amorphous Si<sub>3</sub>N<sub>4</sub> film surface with NH<sub>2</sub> and NH site densities of 4.3 and 4.3 nm⁻², respectively, HfCl4 adsorbed on a full inhibitor layer of dichlorodimethylsilane (bound by SiMe2Cl2 + H* → SiC2H6Cl* + HCl; 2.6 per nm²), less one molecule per cell,, lateral cell area: 1.16 nm² by r2SCAN+rVV10 (remark: one patch of a glass that a learned potential made; the slab has a lower form) → d<sub>min</sub>(Cl_molecule–H_surface) 2.13 Å, d<sub>min</sub>(Hf_molecule–N_surface) 2.34 Å, height of the precursor Hf atom above the topmost heavy atom of the undisturbed layer -0.4 Å, net molecular charge in the adsorbed state (Bader partitioning) -0.12 e